Simulation summary

When an isolated pair of neutral Cr and Ba atoms (lowest electronic state found, spin-unrestricted) is calculated with scalar-relativistic LDA (remark: unlike r2SCAN's), the net number of unpaired spins (1.3 Å apart) is 2, the net number of unpaired spins (1.4 Å apart) is 2, the net number of unpaired spins (1.5 Å apart) is 2 and the net number of unpaired spins (1.6 Å apart) is 2. When a surface O atom (bonded to 2 Al; 0.9 Å below the surface's top heavy atom) of bare a-Al2O3 is calculated with r²SCAN ΔSCF on r²SCAN+rVV10 geometries (remark: one small patch, and a learned potential made the glass), the core-level O 1s binding energy (from the vacuum level, calibrated to one measured line) is 536.95 eV, the core-level O 1s binding-energy shift (relative to the substrate's own line) is 0.08 eV, the initial-state part of the O 1s shift (relative to the substrate's own line) is -0.03 eV and the final-state (screening) part of the O 1s shift (relative to the substrate's own line) is 0.11 eV. We ran RPBE//rev-vdW-DF2 on the reaction Ti(C6H6)2(g) + Al(CH3)3(g) → TiAl(s) + 2 C6H6(g) + 3/4 C2H4(g) + 3/2 CH4(g) (remark: this method missed its lab check, putting depositions too far uphill) and found that its electronic reaction energy is -1.54 eV, its reaction free energy with each gas at 1 bar (200 °C) is -2.63 eV, its reaction free energy with each gas at 1 bar (300 °C) is -2.86 eV and its reaction free energy with each gas at 1 bar (400 °C) is -3.08 eV. When Al interstitial in a-Y2Si2O7 (E_F = (E_VBM + E_CBM)/2) is calculated with PBEsol on r²SCAN geometries (remark: not checked against measurements; a learned potential made the glass), the most stable charge state is 3 e. When an O atom (bonded to 2 In, 1 Ga and 1 Zn at 1.95 to 2.27 Å) in amorphous indium gallium zinc oxide with an atomic ratio of In:Ga:Zn = 1:2:1 (defect-free, melt-quenched sample 2) is calculated with DFT (r2SCAN) (remark: such values missed their lab check; a learned potential made the glass; the sign means little, as η is near 1), the quadrupole coupling C_Q of ¹⁷O is 1.94 MHz and the field-gradient asymmetry η is 0.99. When tetragonal LaPd2Si2 (space group I4/mmm) is calculated with DFT (r2SCAN) (remark: not checked against measurements), the share of the projected density of states at the Fermi level (Pd d orbitals) is 31 %, the share of the projected density of states at the Fermi level (Si s orbitals) is 4 %, the share of the projected density of states at the Fermi level (Si p orbitals) is 29 % and the share of the projected density of states at the Fermi level (Si d orbitals) is 1 %. When the gas-phase dissociative electron attachment e⁻ + SiCpF → SiCp⁻ (rearranged) + F is calculated with B2GP-PLYP-D3(BJ)//ωB97X-D3(BJ) (remark: not checked against measurements; a ground state's spin is unsure), the thermochemical threshold energy at 0 K is 5.70 eV. When an In atom (bonded to 6 O at 2.11 to 2.62 Å) in amorphous In-Ga-Zn oxide (In:Ga:Zn = 10:1:1) (defect-free, quenched sample 3) is calculated with LAK on r²SCAN geometries (remark: such values missed their lab check, which had only other elements; a learned potential made the glass; the sign means little, as η is near 1), the quadrupole coupling C_Q of ¹¹⁵In is -118 MHz. We ran HSE06-D3(BJ)//r²SCAN+rVV10 on the reaction GaCl* + 2 F* → Ga vacancy + GaF2Cl(g) at a top Ga atom (originally bonded to 5 F) on amorphous-state GaF3 (in-plane supercell area: 1.39 nm2) (remark: not checked against measurements; one site of one small amorphous model) and found that its desorption energy of the etch product is 2.76 eV. We ran r²SCAN + spin-orbit coupling + a Boltzmann size-effect model on YPd (space group Cmcm) (averaged over orientations, single crystal with fully diffuse surfaces) (remark: not checked against measurements; its bulk resistivity comes from a calculation that missed its lab check) and found that its thin-film resistivity at 295 K (5 nm thick) is 33.4 μΩ cm, its thin-film resistivity at 295 K (10 nm thick) is 25.6 μΩ cm, its thin-film resistivity at 295 K (20 nm thick) is 21.6 μΩ cm and its thin-film resistivity at 295 K (50 nm thick) is 19.2 μΩ cm. When P on Ge's site at the coherent twin boundary on (111) in Ge (space group Fd-3m) (charge 0, with its carrier, as in a heavily doped crystal) is calculated with r²SCAN (VASP) (remark: not checked against measurements), the segregation energy (on the site nearest the fault plane, negative if bound) is -0.029 eV and the segregation energy (on the lowest site near the fault, negative if bound) is -0.035 eV. We ran DFT (r2SCAN) on an In atom (bonded to 5 O; to 6 O without the defect; 2.52 Å from the defect) at an O vacancy holding two H (charge +2; as one H on metal and a hydroxyl; the missing O was bonded to 2 In, 1 Ga and 1 Zn; nearest metals Ga at 2.0 Å, In at 2.2 Å, Zn at 2.5 Å, In at 2.5 Å and Zn at 3.2 Å) in amorphous InGaZnO4 (remark: not checked against measurements; a learned potential made the glass; without the cell's charged background, about 0.2 eV higher per unit of positive charge; with the core hole its sign may differ) and found that its initial-state In 1s binding-energy shift (relative to its element's mean in the defect-free film) is 0.35 eV and its initial-state In 1s binding-energy shift (relative to the same atom without the defect) is 0.38 eV. We ran transition-state theory on optB88-vdW//r²SCAN+rVV10 on the reaction RuO4 → RuO4* (between the inhibitors) at a full inhibitor layer of benzenethiol (bound by PhSH → C6H5S* + ½ H2; 5.4 per nm²), less one molecule per cell, on bare Cu(111) (1.48 nm² cell, gas at 10 Pa) (remark: not checked against measurements; from a constrained structure, not a true saddle; the inhibitors move aside, over an unknown barrier; the top may be a constrained point on the way into the layer; with estimated vibrations) and found that its log10 of the reverse rate constant in s⁻¹ (250 °C) is -6.0 and its log10 of the reaction probability per collision (250 °C) is -5.2. We ran rev-vdW-DF2//r²SCAN+rVV10 on the reaction GaMe3 → GaMe2* + Me* (GaMe3 = trimethylgallium) at a full inhibitor layer of (dimethylamino)trimethylsilane (bound by SiMe3(NMe2) → SiC5H14N* + ½ H2; 2.0 per nm²) on Mo(110) (clean surface) (1.54 nm² periodic slab model) (remark: not checked against measurements; the inhibitors move aside, over an unknown barrier; the top may be a constrained point on the way into the layer) and found that its transition-state energy (relative to the separated reactants) is -0.22 eV. We ran rev-vdW-DF2//r²SCAN+rVV10 on the reaction Ni* + Hacac(g) → Ni(acac)* + H* (on O) at a top Ni atom (originally bonded to 5 O) on adsorbate-free NiO(100) (in-plane supercell area: 1.38 nm2) (remark: not checked against measurements) and found that its reaction energy of the ligand's uptake is -0.98 eV. When TiBr4(ad) + H(ad) → TiBr3(ad) + HBr(ad) on TiSi2(021) (C49 phase, Si termination, a < c < b) is calculated with harmonic transition-state theory on rev-vdW-DF2 (remark: this method missed its lab check on barriers; the surface itself rearranges; probably too high; only an estimate, as no saddle converged), the log10 of the backward rate constant in s⁻¹ (300 °C, per site at unit coverages) is 10.1. We ran HSE06 ΔSCF on r²SCAN+rVV10 geometries on a surface N atom (bonded to 3 Al, and to Al of the adsorbate; level with the adsorbate-free surface's top heavy atom; one of 2 alike) beside intact adsorbed AlCl3 on bare AlN (10-10) substrate (surface concentration Γ = 1.08 nm⁻²) (remark: its lab check passed, but had no case like this; at best metastable, as a reacted form is lower) and found that its core-level N 1s binding energy (from the vacuum level of the adsorbate-free surface, calibrated to one measured line) is 401.34 eV and its core-level N 1s binding-energy shift (relative to the substrate's own line) is 0.22 eV. We ran ωB97M-V//ωB97X-D3(BJ) on the gas-phase dissociation Ru(CO)3(tBu-dad)⁻ → Ru(CO)3⁻ + tBu-dad (tBu-dad: 1,4-di-tert-butyl-1,4-diazabutadiene) (remark: not checked against measurements) and found that its dissociation energy at 0 K is 2.10 eV. We ran r²SCAN+rVV10 on the band of the antisymmetric C-H stretch of CH3 bonded to N (the higher in wavenumber of 2 such; one mode per cell) at the reacting site before the step O-H* + O-SiMe2(NMe2)* → (O)2SiMe2* + HNMe2 (earlier: SiMe2(NMe2)2 binds at O-H and loses NMe2 as HNMe2) on amorphous SiO2 surface with 4.1 OH groups per nm² (slab model with a cell area of 1.5 nm²) (remark: such values missed their lab check in r2SCAN+rVV10; one small patch, and a learned potential made the glass) and found that its harmonic wavenumber is 3129 cm-1, its anharmonic wavenumber (Morse estimate) is 3006 cm-1 and its harmonic wavenumber with D in place of H is 2315 cm-1. When aluminum on the tungsten site (Al_W) in hexagonal Al5W (space group P6322) is calculated with PBEsol + defect scattering theory (remark: not checked against measurements; only the initial slope, as a whole at.% may add far less), the residual resistivity in the dilute limit (averaged over directions) is 111 μΩ cm per at.%. When a single gas-phase pair of neutral P and Sb atoms (lowest-lying state found, measured from the free-atom dissociation limit) is calculated with scalar-relativistic r²SCAN (remark: not checked against measurements), the interaction energy (0.25 Å apart) is 8124.8 eV, the interaction energy (0.3 Å apart) is 5422.9 eV, the interaction energy (0.35 Å apart) is 3745.2 eV, the interaction energy (0.45 Å apart) is 1904.8 eV, the interaction energy (0.5 Å apart) is 1416.3 eV and the interaction energy (0.6 Å apart) is 839.2 eV. When molybdenum replacing hafnium (Mo_Hf) in monoclinic HfO2 (charge -3, spin 1/2, about C1 symmetry, nucleus: O with 2 Hf at 1.95 to 1.99 Å and 1 Mo at 2.04 Å, 2.04 Å from the atom with the most spin) is calculated with r²SCAN on HSE06 geometries (remark: this charge is never the stable one; in a test radical the isotropic part was over 25% off the all-electron value), the isotropic ¹⁷O hyperfine coupling a is -6.60 MHz and the axial ¹⁷O hyperfine coupling b (A∥ = a + 2b) is -8.09 MHz. When the gas-phase reaction TaF5(NH2Me) → TaF5 + MeNH2 is calculated with a collision-limit estimate on r²SCAN-D4//PBE0-D3(BJ) (remark: not checked against measurements), the log10 of an upper bound on the high-pressure rate constant in s⁻¹ (200 °C) is 2.7, the log10 of an upper bound on the high-pressure rate constant in s⁻¹ (300 °C) is 5.3 and the log10 of an upper bound on the high-pressure rate constant in s⁻¹ (400 °C) is 7.1. When substitutional vanadium in cubic diamond (C) (charge state +1, off-center V, free-carrier scattering neglected, defect concentration 1×10²⁰ cm⁻³) is calculated with PBEsol (partly with r²SCAN force constants) + T-matrix and Boltzmann transport (remark: the same calculation in r2SCAN missed its lab check on dopants that give free carriers; from a small supercell, whose images affect the defect strongly), the mean phonon-defect scattering rate from the mass change alone (4 THz) is 0.58 ns⁻¹, the mean phonon-defect scattering rate from the mass change alone (6 THz) is 4.2 ns⁻¹, the mean phonon-defect scattering rate from the mass change alone (8 THz) is 25 ns⁻¹, the mean phonon-defect scattering rate from the mass change alone (12 THz) is 330 ns⁻¹, the mean phonon-defect scattering rate from the mass change alone (16 THz) is 89 ns⁻¹ and the mean phonon-defect scattering rate from the mass change alone (24 THz) is 75 ns⁻¹. We ran DD-RSH-CAM on lanthanum replacing aluminum (La_Al) in monoclinic ordered In0.125Al0.875N (space group Cm) (ordered compound, not a random alloy, Wyckoff site 2a, 4 × N at d_avg = 1.91 Å) (remark: a charge may not be stable) and found that its zero phonon line (electron capture at charge +1) is 4.30 eV, its relaxation energy (electron capture at charge +1) is 0.75 eV, its mean phonon energy (electron capture at charge +1) is 66 meV, its lower bound on the Huang Rhys factor (electron capture at charge +1) is 11.3, its classical barrier to nonradiative capture (electron capture at charge +1) is 4.20 eV and its emission peak if radiative (electron capture at charge +1) is 3.55 eV. We ran r²SCAN+rVV10 on DMAC (AlMe2Cl) on bare W(110) (coverage 0.88 per nm², reacted: split into AlC2H6 (on W) and Cl (on W), 1 Al-Cl bond opened) (remark: this method missed its lab check; counts from the monomer, though the vapour can be largely dimers; other products may be lower) and found that its reactive adsorption energy from the gas (negative if exothermic) is -2.80 eV. We ran r²SCAN with HSE06 band edges on chlorine replacing carbon (Cl_C) in zinc-blende CSi and found that its transition level above valence band (+2/+1) is 1.79 eV and its transition level below conduction band (+2/+1) is 0.44 eV. We ran ωB97X-D3(BJ) on gaseous P(CF3)⁺ (doublet, rearranged, cation of: (trifluoromethyl)phosphorus) and found that its zero-point energy is 0.387 eV, its lowest harmonic wavenumber is 135 cm-1 and its highest harmonic wavenumber is 1496 cm-1. We ran ωB97M-V//ωB97X-D3(BJ) on gaseous HfOBr (name: bromooxohafnium) (remark: not checked against measurements) and found that its vertical ionization energy is 7.69 eV, its adiabatic ionization energy is 7.57 eV, its vertical electron affinity is 1.96 eV, its adiabatic electron affinity is 2.03 eV and its anion vertical detachment energy is 2.13 eV. When Si–O bond scission in Si(OH)3-OSi(OH)F2, a molecular model of SiO2, via acidic hydrolysis with H3O⁺ in water (explicit solvation by 3 further H2O, 1 mol dm⁻³ etchant, by an associative mechanism) is calculated with ωB97M-V/C-PCM//B3LYP-D4 (remark: this method missed its lab check; probably too high, as the hydronium must stay beside the bond), the Gibbs energy of the reactant complex relative to the separated reactants (25 °C) is 30.3 kJ/mol, the Gibbs energy of the first intermediate relative to the separated reactants (adduct, 25 °C) is 72.2 kJ/mol, the Gibbs energy of the second intermediate relative to the separated reactants (adduct, 25 °C) is 86.8 kJ/mol and the Gibbs energy of the product complex relative to the separated reactants (25 °C) is 52.6 kJ/mol. We ran RPBE + Boltzmann transport on YNi2Si2 (space group I4/mmm) (remark: the same calculation in r2SCAN missed its lab check) and found that its phonon-limited resistivity at 673 K (along a) is 48.6 μΩ cm, its phonon-limited resistivity at 673 K (along c) is 26.7 μΩ cm and its phonon-limited resistivity at 673 K (averaged over directions) is 38.2 μΩ cm. We ran r²SCAN with HSE06 band edges on copper at an interstitial site (Cu_i) in monoclinic O3W (space group P21/c) (best-case growth conditions for incorporation, μ_Cu = 0 eV with the elemental standard state as zero) (remark: a lower state may be missing; not checked against measurements) and found that its formation energy with Fermi level at valence band top (charge +3) is -5.64 eV, its formation energy with Fermi level at valence band top (charge +2) is -4.01 eV and its formation energy with Fermi level at valence band top (charge +1) is -2.05 eV.